Computed values

1. S substituting for Si at the coincidence interface of C54 TiSi2(001) with Ta-terminated WC-type TaN(0001), substituting on the most open Si site, one solute atom per 1.38 nm², matched at 7:19 surface cells, rotated by 4.2°, TaN strained by -1.2% and -1.8%, with a the shortest axis and c the longest: r2SCAN meta-GGA (remark: not checked against measurements; an idealized interface, with no sites tried inside the TaN; the host has moments that may be an artifact) segregation energy from a substitutional site in bulk TiSi2 (negative if bound) -0.42 eV
2. gaseous ZrI: PBE0-D3(BJ) (remark: spin-orbit coupling is treated only roughly) Zr-I distance (centre to ligand) 2.719 Å, intrinsic atomic orbital charge on the central Zr 0.37 e, Bader charge on the central Zr 0.63 e
3. 4H-SiC in P63mc, substitutional Se impurity at the C site (Se_C), lattice site of multiplicity 2 and Wyckoff letter b, bonded to 4 Si, bond lengths averaging 1.88 Å: r2SCAN meta-GGA (remark: this charge state isn't settled) distance from the Se atom to its nearest neighbour, Si (charge +2) 2.23 Å, displacement of the Se atom from the lattice site (charge +2) 0.01 Å, distance from the Se atom to its nearest neighbour, Si (charge 0) 2.24 Å, displacement of the Se atom from the lattice site (charge 0) 0.07 Å
4. wurtzite GaN, vacancy-O pair (V_Ga–O_N), charge -1, spin 1/2, about C1 symmetry, nucleus: Ga with 4 N at 1.92 to 1.96 Å, 1.92 Å from the atom with the most spin: r2SCAN on HSE06 geometries (remark: the isotropic part lacks core polarization; in a test radical the isotropic part was over 25% off the all-electron value) isotropic ⁶⁹Ga hyperfine coupling a -100 MHz, axial ⁶⁹Ga hyperfine coupling b (A∥ = a + 2b) 1.09 MHz
5. Mo5Si3 in I4/mcm, Si monovacancy (V_Si), Si 4a site: RPBE + defect scattering theory (remark: not checked against measurements; may not be converged with the cell's size) residual resistivity in the dilute limit (averaged over directions) 15.6 μΩ cm per at.%
6. gaseous Ir(CO)(PH3)⁻, singlet, anion of: carbonyl(phosphine)iridium: ωB97X-D3(BJ) Hirshfeld charge on the Ir atom -0.46 e, Hirshfeld charge on the carbonyl ligand -0.38 e, Hirshfeld charge on the phosphine ligand -0.16 e
7. gas-phase reaction Al(NiPr2)3 → Al(NHiPr)(NiPr2)2 + propene: ωB97M-V//PBE0-D3(BJ) (remark: not checked against measurements) activation enthalpy at 298 K (one step) 269.0 kJ/mol, Gibbs energy of activation at 298 K and 1 bar (one step) 271 kJ/mol, Gibbs energy of activation at 500 K and 1 bar (one step) 273 kJ/mol, Gibbs energy of activation at 700 K and 1 bar (one step) 274 kJ/mol
8. monoclinic (P21/c) Hf0.5Zr0.5O2 with Lu on 12.5% of the cation sites and Ta on 12.5% of the cation sites, stress-free, one quasi-random Hf12Zr12Lu4Ta4O64 cell: GGA-PBEsol (remark: not checked against measurements) energy relative to the polar Pca21 phase -46.7 meV per formula unit
9. gaseous Ga(C2H4)(C2H5)2: ωB97X-D3(BJ) dipole moment 0.23 D
10. gas-phase dissociation W(NtBu)2(NMe2) → W(NtBu)(NMe2) + NtBu: PBE0-D3(BJ)//ωB97X-D3(BJ) (remark: not checked against measurements; a ground state's spin is unsure) bond dissociation energy at 0 K 5.65 eV
11. alpha-quartz SiO2 in P3221, Nb on Si's site, charge +1, atom: Si with 4 O at 1.60 to 1.66 Å, 3.3 Å from the defect: r2SCAN meta-GGA Bader charge of Si (ground state) 3.22 e, change in the Bader charge of Si (from the perfect crystal) -0.01 e
12. AuAl2 in Fm-3m, substitutional O (O_Al) in the off-centre configuration: GGA-PBEsol (remark: not checked against measurements; a host atom left its site as it relaxed) formation energy relative to that of O's most stable site (extreme Au-rich limit, where a native defect costs no energy) 1.17 eV, formation energy relative to that of O's most stable site (extreme Al-rich limit, where a native defect costs no energy) 2.85 eV, formation energy relative to that of O's most stable site (chemical potentials midway between their two extremes) 1.60 eV
13. CH2C(O)CHC(CH2)O adsorbed on Si-terminated PtSi(011) (axes b < a < c): RPBE//rev-vdW-DF2 (remark: the same calculation in rev-vdW-DF2 missed its lab check) formation energy (against CH4(g), H2O(g) and H2(g)) 6.02 eV
14. *CH3C(O)CHC(CH2)O + *O → *CH2C(O)CHC(CH2)O + *OH on Ru(0001): rev-vdW-DF2 (remark: not checked against measurements) reaction energy (each species adsorbed separately) 0.13 eV
15. the reaction AlH2(acac)* → AlH(acac)* + H* on Cu(111), acac: acetylacetonate: optB88-vdW//rev-vdW-DF2 (remark: the same calculation in rev-vdW-DF2 missed its lab check; the saddle is mainly another motion than the bond's breaking; further bonds break past the saddle) activation barrier from the adsorbed reactant 0.23 eV, energy of the transition state relative to the gas-phase reactant -1.14 eV
16. TiN(100) (clean surface), (1-ethyl-1,4-cyclohexadiene)(ethylbenzene)ruthenium adsorbed on a full inhibitor layer of acetylacetone (enol) (bound by Hacac → C5H7O2* + ½ H2; 3.4 per nm²), less one molecule per cell,, A = 1.78 nm² per cell: rev-vdW-DF2//r2SCAN+rVV10 (remark: not checked against measurements; its electronic state is in doubt) molecular adsorption energy (negative if bound) -0.60 eV